[SevenNet-l3i5 (machine-learned potential)] BaSrLa2Co4O10 in I4/mmm: Voigt–Reuss–Hill shear modulus = 18.25 GPa, E_Hill = 52.12 GPa, frequency of the highest optical mode at Γ in the computed cell = 446.9 cm-1, ΔE_mix vs. P4/mmm BaLaCo₂O₅ and P4/mmm SrLaCo₂O₅ = 1.226 meV/atom, ν_H = 0.428, polycrystalline longitudinal elastic wave velocity v_l = 4.862 km/s
[PET-MAD-S 1.6 (machine-learned potential)] CuFr₄Br₃ in Cmmm: Voigt–Reuss–Hill shear modulus = 3.56 GPa, E_Hill = 9.64 GPa, ν_H = 0.355, polycrystalline longitudinal elastic wave velocity v_l = 1.764 km/s, polycrystalline shear wave velocity = 0.837 km/s, Debye temperature from elastic constants = 76.68 K
[SevenNet-l3i5 (machine-learned potential)] MoTa₂ in P4/nmm: Voigt–Reuss–Hill shear modulus = 28.18 GPa, E_Hill = 80.81 GPa, elastic stiffness constant C11 = 257.3 GPa, elastic stiffness constant C12 = 183.1 GPa, elastic stiffness constant C13 = 175.0 GPa, elastic stiffness constant C33 = 254.9 GPa
[MACE-MPA-0 (machine-learned potential)] WTa₂Ge₆ in C222: Voigt–Reuss–Hill shear modulus = 111.5 GPa, E_Hill = 276.9 GPa, ν_H = 0.242, polycrystalline longitudinal elastic wave velocity v_l = 5.359 km/s, polycrystalline shear wave velocity = 3.128 km/s, Debye temperature from elastic constants = 410.8 K
[PET-OMat-S (machine-learned potential)] Ag₄SiGeTe₆ in Cm: Voigt–Reuss–Hill shear modulus = 12.30 GPa, E_Hill = 33.41 GPa, frequency of the highest optical mode at Γ in the computed cell = 330.4 cm-1, ΔE_mix vs. Imm2 Ag₂GeTe₃ and Imm2 Ag₂SiTe₃ = -1.802 meV/atom, ν_H = 0.358, polycrystalline longitudinal elastic wave velocity v_l = 3.142 km/s
[PBEsol] MoBa₃O₆ in R3̄: Voigt–Reuss–Hill shear modulus = 22.52 GPa, E_Hill = 62.25 GPa, elastic stiffness constant C11 = 129.8 GPa, elastic stiffness constant C12 = 66.76 GPa, elastic stiffness constant C13 = 71.80 GPa, elastic stiffness constant C33 = 113.8 GPa
[MACE-MPA-0 (machine-learned potential)] AlAgCo in I4mm: Voigt–Reuss–Hill shear modulus = 51.15 GPa, E_Hill = 134.2 GPa, elastic stiffness constant C11 = 180.7 GPa, elastic stiffness constant C12 = 72.73 GPa, elastic stiffness constant C13 = 103.7 GPa, elastic stiffness constant C33 = 147.3 GPa
[SevenNet-0 (machine-learned potential)] Pd₈Ir in I4/mmm: Voigt–Reuss–Hill shear modulus = 47.21 GPa, E_Hill = 129.7 GPa, elastic stiffness constant C11 = 253.6 GPa, elastic stiffness constant C12 = 100.5 GPa, elastic stiffness constant C13 = 156.4 GPa, elastic stiffness constant C33 = 206.7 GPa